We ran B1WC on SrCaYAgSe4 (P2/m) and found that its calculated E_gap is 1.7 eV.
When MgHgGa2Al2S6Se2 (P1) is calculated with HSE06 hybrid DFT, the calculated E_gap is 2.9 eV.